First-principles data

We ran r²SCAN on amorphous CoHfNiFe (atomic ratio Co:Hf:Ni:Fe = 53:18:17:12) (remark: a learned potential made the glass) and found that its density d is 10.4 g/cm3.
We ran HSE on Ge on Al's site in amorphous Al2O3 (remark: this method failed its lab check; a learned potential made the glass) and found that its site-to-site spread (1σ) of the (+1/0) transition level above the valence band maximum is 0.43 eV, its site-to-site spread (1σ) of the (0/-1) transition level above the valence band maximum is 0.31 eV and its site-to-site spread (1σ) of the (+1/-1) transition level above the valence band maximum is 0.16 eV.
When amorphous La–Al–Hf–Si–O (15.4 at.% La, 10.5 at.% Al, 6.4 at.% Hf, 5.3 at.% Si and 62.3 at.% O) is calculated with r²SCAN+rVV10 (remark: a learned potential made the glass; this method failed its lab check; its conductivities tend to be low), the Allen–Feldman κ at 600 K is 0.837 W m⁻¹ K⁻¹.
When amorphous In35Si30Sn18Ga17 oxide is calculated with r²SCAN (remark: a learned potential made the glass), the static relative permittivity ε_r is 10.463.
We ran r²SCAN+rVV10 on amorphous Hf56Zr32Al12 oxynitride with 11% N (remark: a learned potential made the glass) and found that its harmonic lattice specific heat C_V at 100 K is 0.131 J g⁻¹ K⁻¹, its harmonic lattice specific heat C_V at 150 K is 0.200 J g⁻¹ K⁻¹, its harmonic lattice specific heat C_V at 200 K is 0.255 J g⁻¹ K⁻¹, its harmonic lattice specific heat C_V at 250 K is 0.296 J g⁻¹ K⁻¹, its harmonic lattice specific heat C_V at 300 K is 0.327 J g⁻¹ K⁻¹ and its harmonic lattice specific heat C_V at 400 K is 0.366 J g⁻¹ K⁻¹.
When amorphous B:H (68 at.% B and 32 at.% H, 1.469 g/cc) is calculated with r²SCAN+rVV10 (remark: a learned potential made the glass), the amorphous limit of thermal conductivity (Cahill–Pohl) at 300 K is 1.6 W m⁻¹ K⁻¹, the Cahill-Pohl minimum thermal conductivity at high temperature is 2.3 W m⁻¹ K⁻¹, the longitudinal sound velocity v_l is 7.74 km/s and the transverse sound velocity v_t is 4.82 km/s.
When amorphous Sb22As14Se64 is calculated with r²SCAN+rVV10 (remark: a learned potential made the glass), the harmonic lattice specific heat C_V at 100 K is 0.211 J g⁻¹ K⁻¹, the harmonic lattice specific heat C_V at 150 K is 0.245 J g⁻¹ K⁻¹, the harmonic lattice specific heat C_V at 200 K is 0.260 J g⁻¹ K⁻¹, the harmonic lattice specific heat C_V at 250 K is 0.268 J g⁻¹ K⁻¹, the harmonic lattice specific heat C_V at 300 K is 0.273 J g⁻¹ K⁻¹ and the harmonic lattice specific heat C_V at 400 K is 0.278 J g⁻¹ K⁻¹.
We ran r²SCAN+rVV10 on amorphous AsSe (atomic ratio As:Se = 32:68) (remark: a learned potential made the glass) and found that its optical dielectric constant is 8.20 and its total static dielectric constant is 11.3.
We ran r²SCAN+rVV10 on amorphous Si–La–O–N (27.9 at.% Si, 8.8 at.% La, 51.9 at.% O and 11.4 at.% N) (remark: a learned potential made the glass) and found that its harmonic lattice specific heat C_V at 500 K is 0.675 J g⁻¹ K⁻¹ and its harmonic lattice specific heat C_V at 600 K is 0.715 J g⁻¹ K⁻¹.
We ran r²SCAN+rVV10 on amorphous In–Sn–O (23.9 at.% In, 13.4 at.% Sn and 62.7 at.% O) (remark: a learned potential made the glass) and found that its optical dielectric constant is 4.40 and its total static dielectric constant is 15.2.
We ran r²SCAN+rVV10 on amorphous Bi–Zr–O (18.2 at.% Bi, 18.2 at.% Zr and 63.6 at.% O) (remark: a learned potential made the glass; the cells have voids) and found that its amorphous limit of thermal conductivity (Cahill–Pohl) at 300 K is 0.68 W m⁻¹ K⁻¹, its Cahill-Pohl minimum thermal conductivity at high temperature is 0.73 W m⁻¹ K⁻¹, its longitudinal sound velocity v_l is 3.84 km/s and its transverse sound velocity v_t is 2.09 km/s.
We ran r²SCAN on amorphous WNi (atomic ratio W:Ni = 64:36) (remark: a learned potential made the glass; some cells are partly ordered) and found that its density d is 16.2 g/cm3.
When amorphous Ta50Hf24La20W6 oxide is calculated with r²SCAN (remark: a learned potential made the glass), the static relative permittivity ε_r is 18.561.
We ran r²SCAN on amorphous Hf–Al–O (28.5 at.% Hf, 5.8 at.% Al and 65.7 at.% O) (remark: a learned potential made the glass) and found that its static relative permittivity ε_r is 17.377.
When amorphous SiAsTe (atomic ratio Si:As:Te = 25:32:43) is calculated with r²SCAN (remark: a learned potential made the glass), the static relative permittivity ε_r is 14.804.
When an O self-interstitial (Oᵢ) in amorphous Ta₂O₅ is calculated with HSE (remark: this method missed its lab check; a learned potential made the glass; only 3 of 6 sites gave a value), the standard deviation over sites of the vertical charge transition level above the VBM, charge 0 to +1 is 0.25 eV.
When amorphous H48Si30C17N5 at 2.214 g/cm³ is calculated with r²SCAN+rVV10 (remark: a learned potential made the glass), the harmonic lattice specific heat C_V at 100 K is 0.236 J g⁻¹ K⁻¹, the harmonic lattice specific heat C_V at 150 K is 0.416 J g⁻¹ K⁻¹, the harmonic lattice specific heat C_V at 200 K is 0.595 J g⁻¹ K⁻¹, the harmonic lattice specific heat C_V at 250 K is 0.768 J g⁻¹ K⁻¹, the harmonic lattice specific heat C_V at 300 K is 0.925 J g⁻¹ K⁻¹ and the harmonic lattice specific heat C_V at 400 K is 1.18 J g⁻¹ K⁻¹.
When amorphous Ge44Se32Te24 is calculated with r²SCAN (remark: a learned potential made the glass), the static relative permittivity ε_r is 19.532.
When amorphous Hf–Al–O–N (25.5 at.% Hf, 15 at.% Al, 31.5 at.% O and 28 at.% N) is calculated with r²SCAN with HSE06's shift (remark: a learned potential made the glass), the calculated E_Tauc is 3.571 eV and the n(633 nm) is 2.271.
When amorphous Zr–Bi–Ti–O (17.5 at.% Zr, 9.8 at.% Bi, 7.7 at.% Ti and 65 at.% O) is calculated with r²SCAN+rVV10 (remark: a learned potential made the glass), the amorphous limit of thermal conductivity (Cahill–Pohl) at 300 K is 0.85 W m⁻¹ K⁻¹, the Cahill-Pohl minimum thermal conductivity at high temperature is 0.94 W m⁻¹ K⁻¹, the longitudinal sound velocity v_l is 4.66 km/s and the transverse sound velocity v_t is 2.47 km/s.
We ran r²SCAN+rVV10 on amorphous Al–Si–O (24.7 at.% Al, 12.7 at.% Si and 62.5 at.% O) (remark: a learned potential made the glass; this method failed its lab check; its conductivities tend to be low) and found that its Allen–Feldman κ at 600 K is 1.48 W m⁻¹ K⁻¹.
We ran r²SCAN+rVV10 on amorphous Ta–Al–O (16.9 at.% Ta, 16.3 at.% Al and 66.8 at.% O) (remark: a learned potential made the glass; this method failed its lab check; its conductivities tend to be low) and found that its thermal conductivity at 300 K from Allen-Feldman theory is 0.741 W m⁻¹ K⁻¹ and its D_th at 300 K is 0.333 mm²/s.
We ran r²SCAN+rVV10 on amorphous GeAsTeSe (atomic ratio Ge:As:Te:Se = 21:26:43:10) (remark: a learned potential made the glass) and found that its optical dielectric constant is 13.9 and its total static dielectric constant is 20.3.
We ran r²SCAN+rVV10 on amorphous Ge–Si–O (19.3 at.% Ge, 14 at.% Si and 66.7 at.% O) (remark: a learned potential made the glass; this method failed its lab check; its conductivities tend to be low) and found that its Allen–Feldman κ at 100 K is 0.394 W m⁻¹ K⁻¹, its Allen–Feldman κ at 150 K is 0.501 W m⁻¹ K⁻¹, its Allen–Feldman κ at 200 K is 0.565 W m⁻¹ K⁻¹, its Allen–Feldman κ at 250 K is 0.608 W m⁻¹ K⁻¹, its Allen–Feldman κ at 400 K is 0.684 W m⁻¹ K⁻¹ and its Allen–Feldman κ at 500 K is 0.712 W m⁻¹ K⁻¹.